Computed values

Formula & Case & Functional & Remark & Result \\
\hline
N on O's site near the interface of amorphous SiO2 on amorphous InGaZnO4 & 0.3 Å into the amorphous SiO2 from interface 1, at a site bonded to 1 In + 1 Si + 1 Zn & hybrid DFT (HSE06) & one site in one model; a metastable level; includes a wider rearrangement of the stack; not converged with the cell's size; this method missed its lab check & transition level above valence band of amorphous SiO2 (+2/+1) 1.73 eV; transition level below conduction band of amorphous SiO2 (+2/+1) 5.75 eV; transition level above valence band of amorphous InGaZnO4 (0/-1) 2.09 eV; transition level below conduction band of amorphous InGaZnO4 (0/-1) 0.53 eV; transition level above valence band of amorphous SiO2 (0/-1) 2.49 eV; transition level below conduction band of amorphous SiO2 (0/-1) 4.98 eV \\
C vacancy near the interface of nitridated SiO2 with the polar faces of 4H-SiC & 5.8 Å into the 4H-SiC from interface 2, the C face, (000-1), of 4H-SiC against nitrided SiO2, at a site bonded to 4 Si & hybrid DFT (HSE06) & one site in one model; this method missed its lab check & transition level above valence band of amorphous SiO2 (+1/0) 3.99 eV; transition level below conduction band of amorphous SiO2 (+1/0) 3.49 eV; transition level above valence band of 4H-SiC (0/-2) 2.79 eV; transition level below conduction band of 4H-SiC (0/-2) 0.35 eV; transition level above valence band of amorphous SiO2 (0/-2) 5.12 eV; transition level below conduction band of amorphous SiO2 (0/-2) 2.35 eV \\
an O vacancy near the interface of amorphous ZrO2 on amorphous SiO2 & 5.7 Å into the amorphous ZrO2 from interface 2, at a site bonded to 3 Zr & hybrid DFT (HSE06) & one site in one model; the glass itself may hold the carrier; this method missed its lab check & transition level above valence band of amorphous SiO2 (-1/-2) 5.33 eV; transition level below conduction band of amorphous SiO2 (-1/-2) 2.14 eV \\
interstitial O near the SiO2/Si0.5Ge0.5(001) interface, with the Si0.5Ge0.5 strained to Si & 3.7 Å from interface 2 on the a-SiO2 side, q = 0: 1 O + 1 Si neighbours, q = -2: 2 Si neighbours & hybrid DFT (HSE06) & one site in one model; one charge is only metastable; not converged with the cell's size; its depth differs with its charge; this method missed its lab check & transition level above valence band of amorphous SiO2 (-1/-2) 4.05 eV; transition level below conduction band of amorphous SiO2 (-1/-2) 3.43 eV \\
interstitial O near the interface of amorphous Al2O3 on amorphous SiO2 & 0.9 Å into the amorphous Al2O3 from interface 2, bonded to 4 Al at charge +2, bonded to 4 Al at charge -2 & hybrid DFT (HSE06) & one site in one model; a metastable level; the defect moves or rebonds away from this site; a charge may be bound only by the small cell; this method missed its lab check & transition level above valence band of amorphous SiO2 (-1/-2) 1.63 eV; transition level below conduction band of amorphous SiO2 (-1/-2) 5.84 eV \\
Si vacancy near the relaxed Si0.25Ge0.75(001)/SiO2 interface & d_int = 8.0 Å in Si0.25Ge0.75 (interface #1), 1NN shell: 3 Ge, 1 Si & hybrid DFT (HSE06) & one site in one model; includes a wider rearrangement of the stack; not converged with the cell's size; this method missed its lab check & transition level above valence band of amorphous SiO2 (-1/-2) 4.74 eV; transition level below conduction band of amorphous SiO2 (-1/-2) 2.74 eV \\